A nanosheet of nickel selenide (NiSe) [P-3m1] (layer number N = 1) was studied in rVV10, where its density of states within about 0.2 eV of the Fermi energy equals 0.894 states/eV per atom.

YTaN2 [Pnma] was studied in HSE03, where its density of states within about 0.4 eV of the Fermi energy equals 0.142 states/eV per atom.

Within vdW-DF-C09, Ba4N4ClF [C2] is found to have a density of states within about 0.4 eV of the Fermi energy of 0.388 states/eV per atom.

Within DFT-HSE06, Mn on the Si site (site 2 of 3) in pentaniobium trisilicide (Nb5Si3) [Fmmm] (1 of 12 replaced) is found to have a substitution energy E_sub of 3.1 eV.

Within DFT-r2SCAN, a neutral Mn-on-Rh antisite defect in MgMnRh2 [P4/mmm] (supercell size: 32 atoms) is found to have a density of states within about 0.4 eV of the Fermi energy of 0.566 states/eV per atom, a spin polarisation in the vicinity of the Fermi level of 5.12 %, a total spin moment m_s of the cell of 4.611 μB and a highest spin moment of any atom of 4.083 μB.

Within mBEEF, In on the Zn site in Sc2TiZnN [P2/m] (1 of 6 replaced) is found to have a density of states within about 0.4 eV of the Fermi energy of 0.530 states/eV per atom.

The (001) surface of Ti2Ni3 [Cmcm] (4.3 Å film) was studied in DFT-r2SCAN, where its ⟨d_NN⟩ equals 2.332 Å, its film thickness measured between the outermost atomic centers equals 2.185 Å and its smallest interatomic separation equals 2.307 Å.

The (11-20) surface of UPt2Sn [P63/mmc] (10.3 Å film) was studied in MACE-MPA-0 (machine-learned potential), where its surface energy equals 1.1 J m⁻².